Simulation summary

When a Hf atom (bonded to 6 O at 2.00 to 2.27 Å; 3.1 Å from the defect's centre; 4.4 Å into the amorphous HfO2 from the interface) at an O vacancy (charge +2; 5.5 Å into the amorphous HfO2 from the interface) in a stack of a-HfO2 on a-In3GaZn2O8 is calculated with HSE06 ΔSCF (remark: atoms' shifts narrowly missed their lab check; one small model of the interface; includes a wider rearrangement of the stack; atoms move off their sites; the frozen core made Hf's shifts 21% too large in test molecules; not converged with the cell's size), the core-level Hf 4f binding-energy shift (relative to the same atom without the defect) is 0.72 eV.

We ran r2SCAN ΔSCF on HSE06 geometries on a Hf atom (bonded to 6 O at 1.95 to 2.34 Å; 2.5 Å from the defect's centre; 0.6 Å into the amorphous HfO2 from the SiO2/HfO2 interface nearest the channel's upper face) at an O vacancy (charge +2; 1.6 Å into the amorphous HfO2 from the SiO2/HfO2 interface nearest the channel's upper face) in a stack of HfO2/SiO2/(001) Si heterostructure (remark: atoms' shifts narrowly missed their lab check; one small model of the interface; includes a wider rearrangement of the stack; atoms move off their sites; the defect has rebonded away from its first site; without the defect, a final state kept from drawing electrons into an empty level; a final state kept from drawing electrons into an empty level; the frozen core made Hf's shifts 21% too large in test molecules) and found that its core-level Hf 4f binding-energy shift (relative to the same atom without the defect) is -0.20 eV.